Simulation summary

formula, symmetry, functional, energy of formation [eV/atom]
Pd4Au3Ag2Sn3, P-3m1, DFT-r2SCAN, -0.2